First-principles data

Si dangling bond (backed by two Si and one O) with added H near the interface of HfO2/SiO2 on Si(001) (model 2), interface 4 (lower Si(001) face in contact with SiO₂), 0.6 Å into the Si
functional: r2SCAN meta-GGA
remark: one site in one model; shallow levels aren't counted; a lower structure may be missing
stable charge across the gap of Si: 0.00 e

SiO₂ on (001)-oriented Si, Si dangling bond (backed by three Si, a model of the Pb1 centre) with Sb in place of the Si near the interface, in the silicon, 0.7 Å away from interface 2
functional: HSE06 hybrid DFT
remark: one site in one model; shallow levels aren't counted
stable charge across the gap of Si: 0.00 e

a Si dangling bond (backed by three Si) with added OH near the interface of HfO2 on Si(001), 0.6 Å into the Si from interface 1, the upper (001) face of Si against HfO2
functional: HSE06 hybrid DFT
remark: one site in one model; shallow levels aren't counted; a lower structure may be missing
stable charge across the gap of Si: 0.00 e

Si₄O₅N₂ on (001)-oriented Si, Si dangling bond (backed by three Si, a model of the Pb1 centre) with added NH2 near the interface, in the silicon, 1.1 Å away from interface 2
functional: HSE06 hybrid DFT
remark: one site in one model; shallow levels aren't counted; a lower structure may be missing
stable charge across the gap of Si: 0.00 e

threefold-coordinated Si atom bonded to two N and one O, close to the Si₂N₂O/Si(001) interface, 3.4 Å into the a-Si₂N₂O from interface 2
functional: HSE06 hybrid DFT
remark: one site in one model; shallow levels aren't counted
stable charge across the gap of Si: 1 e

Si2=N• dangling bond near the Si₃N₄/Si(001) interface, 0.6 Å into the a-Si₃N₄ from interface 2
functional: TASK
remark: one site in one model; shallow levels aren't counted
stable charge across the gap of Si: -1 e

Si dangling bond (backed by two Si and one O) with added OH near the interface of Al2O3 on Si(001), interface 2 (lower Si(001) face in contact with Al₂O₃), 0.6 Å into the Si
functional: HSE06 hybrid DFT
remark: one site in one model; shallow levels aren't counted; a lower structure may be missing; the passivant also bonds to other atoms
stable charge across the gap of Si: 0.00 e